Computed values

crystal  space group  case  theory  N(E) within ~0.2 eV of EF [states/eV per atom]
(100)-oriented monoclinic CrRu2 surface  C2/m  slab thickness = 18.5 Å  v2-sregTM  1.069